CHGNet 0.3.0 (machine-learned potential) predicts that zinc-blende cobalt mononitride (under biaxial strain of +1% in the (110) plane) has a strain energy of -0.327 meV atom⁻¹ and a ⟨σ<sub>∥</sub>⟩ (tension positive) of 0.070 GPa.
PBEsol predicts that FeNi<sub>2</sub>Ge in Fm-3m has a crystallographic density D<sub>x</sub> of 8.890 g/cc, an avg. NN distance r<sub>NN</sub> of 2.461 Å, a lattice parameter a of 5.685 Å and an average distance from the Ni site to its 8 nearest neighbors of 2.461 Å.
r2SCAN+D3(BJ)-ATM predicts that 27H-silicon carbide in P3m1 (under biaxial strain of -0.5% in the (0001) plane) has a strain energy of 1.025 meV atom⁻¹ and a ⟨σ<sub>∥</sub>⟩ (tension positive) of -3.234 GPa.
r2SCAN+D3(BJ) gives ordered ZrS<sub>0.8</sub>Se<sub>1.2</sub> in P3m1 an electron band mass of 0.58 m0.
HSE06 gives PbTaNbV2O11 in R3m (-1% biaxial strain in the (0001) plane) a calculated E<sub>g</sub>^dir of 3.851 eV.
rev-vdW-DF2 gives ordered InTe₀.₂₅Se₀.₂₅S₀.₅ in #1 a mean atomic volume of 30 Å³ per atom.
r2SCAN predicts that Ca<sub>2</sub>LiGa<sub>3</sub>Al<sub>4</sub> in P-4m2 has a compression modulus of 58 GPa.
PBEsol gives Ba<sub>3</sub>GeO in Pm-3m a v<sub>L</sub> (polycrystal) of 3.780 km s⁻¹, a S-wave velocity of the polycrystalline material of 2.236 km s⁻¹ and a Debye temperature Θ<sub>D</sub> from the average sound velocity of 236.4 K.
HSE06 predicts that HfZrMoTiO<sub>8</sub> in P222 (under uniaxial strain of +1.6% in the [010] direction, other dimensions fixed) has a largest local spin magnetic moment μ<sub>spin</sub> of 1.227 μ_B, a strain energy of 2.945 meV atom⁻¹ and a uniaxial normal stress (compression negative) of 5.475 GPa.
PBEsol predicts that ZrAg3 in Pm-3m (on the lattice of VAg3) has an electronic DOS in a window of about ±0.2 eV centered on the Fermi energy of 1.400 states/eV per atom and a mean Fermi speed of 2.615 10⁵ m/s.
PBEsol predicts that Ba<sub>3</sub>NiO<sub>4</sub> in R-3c (under uniaxial strain of +2% in the [0001] direction, other dimensions fixed) has a largest local spin magnetic moment μ<sub>spin</sub> of 1.246 μ_B, a strain energy of 1.942 meV atom⁻¹ and a uniaxial normal stress (compression negative) of 1.969 GPa.
MACE-MPA-0+D3(BJ) (machine-learned potential) predicts that BaAs<sub>2</sub>Nb<sub>2</sub>O<sub>9</sub> in I4/mmm (remark: without LO-TO splitting) has a maximum zone-center phonon frequency (no LO-TO splitting) of 887 1/cm.
SevenNet-l3i5 (machine-learned potential) predicts that CaScAl<sub>4</sub> in Pmma has a mean atomic volume of 20 Å³ per atom.
PBEsol gives Sc2O3 in Pbca (+2.4% biaxial strain in the (100) plane) a strain energy of 11.83 meV atom⁻¹ and a ⟨σ<sub>∥</sub>⟩ (tension positive) of 6.756 GPa.
MACE-MPA-0 (machine-learned potential) predicts that Co<sub>9</sub>AuSn<sub>2</sub> in P-3m1 has a mean atomic volume of 13 Å³ per atom.
optB88-vdW predicts that LuPd<sub>4</sub> in I4/m (remark: doubtful: it includes the strain energy of another functional's geometry) has a formation energy from the elements of -0.7 eV atom⁻¹.
HSE06 gives Hf<sub>5</sub>ZrC<sub>2</sub>P<sub>2</sub> in Amm2 (under biaxial strain of -1.5% in the (100) plane) a calculated energy gap of 0.0 eV.
TPSSh predicts that sulfur trioxide in P-42<sub>1</sub>c has a calculated energy gap of 7.0 eV.
LDA predicts that CuCr4AlSe8 in F-43m (+2% uniaxial strain along [110]) has a largest local spin magnetic moment μ<sub>spin</sub> of 3.268 μ_B.
EAM (force field) predicts that Pt4Pd5 in I4/mmm (at 4 GPa) has a mean atomic volume of 15 Å³ per atom.
r2SCAN+rVV10 gives PbS in I4/mmm a crystallographic density D<sub>x</sub> of 7.565 g/cc, an avg. NN distance r<sub>NN</sub> of 2.971 Å, a lattice parameter a of 4.204 Å, a unit-cell edge length c of 5.942 Å and an average distance from the Pb site to its 5 nearest neighbors of 2.972 Å. When PbS (cubic, Fm-3m) is measured, the density is 7.5973 g/cm³.
PBEsol predicts that Pb<sub>3</sub>Te<sub>2</sub>Br<sub>2</sub> in C2/m has a VRH shear modulus G of 8.65 GPa, a VRH-averaged elastic modulus E of 21.62 GPa, a Hill-averaged Poisson ratio of 0.250, a v<sub>L</sub> (polycrystal) of 1.960 km s⁻¹ and a S-wave velocity of the polycrystalline material of 1.132 km s⁻¹.
PBEsol predicts that tantalum phosphide in I4<sub>1</sub>md (under biaxial strain of +3% in the (100) plane) has a strain energy of 27.81 meV atom⁻¹ and a ⟨σ<sub>∥</sub>⟩ (tension positive) of 9.644 GPa.
HSE06 predicts that BaIrRh<sub>2</sub>In<sub>4</sub> in R-3m (ε<sub>biax</sub> = +4.5% in the (11-20) plane, all other strains zero) has a calculated energy gap of 0.0 eV.
HSE06 gives bismuth oxysulfide in Pnnm (under biaxial strain of +1% in the (100) plane) a mean atomic volume of 18 Å³ per atom.
PBEsol gives Ca5Cd in C2/m an electronic DOS in a window of about ±0.2 eV centered on the Fermi energy of 1.058 states/eV per atom, a VRH shear modulus G of 9.81 GPa, a VRH-averaged elastic modulus E of 25.31 GPa, a Hill-averaged Poisson ratio of 0.290, a v<sub>L</sub> (polycrystal) of 3.714 km s⁻¹ and a S-wave velocity of the polycrystalline material of 2.020 km s⁻¹.
SevenNet-0 (machine-learned potential) predicts that Sc<sub>4</sub>ZrTaCo<sub>6</sub> in I4/mmm has a compression modulus of 129 GPa.
PET-OMat-S (machine-learned potential) gives ErPdAs<sub>2</sub> in P4/nmm (using the UPdAs<sub>2</sub> cell parameters) an elastic modulus C<sub>44</sub> of 51.14 GPa, a Hill-averaged Poisson ratio of 0.313, a v<sub>L</sub> (polycrystal) of 4.131 km s⁻¹, a S-wave velocity of the polycrystalline material of 2.155 km s⁻¹ and a Debye temperature Θ<sub>D</sub> from the average sound velocity of 269.2 K.
PBEsol gives ordered Sr<sub>0.5</sub>Ca<sub>0.5</sub>O in P-3m1 a formation energy from the elements of -2.8 eV atom⁻¹.
rVV10 predicts that C<sub>4</sub>H<sub>6</sub>N<sub>2</sub>Te<sub>2</sub>Ge in Pmmn (remark: doubtful: it relaxed to a cell whose proportions differ from the given one's by over 8%) has a compression modulus of 9 GPa.
PBEsol gives CrBO<sub>4</sub> in I-4 a total magnetic moment per atom of 0.2 μB/atom.
r2SCAN gives Hg<sub>2</sub>Cd<sub>2</sub>S<sub>3</sub>Te in P4mm an electronic DOS in a window of about ±0.2 eV centered on the Fermi energy of 0.150 states/eV per atom.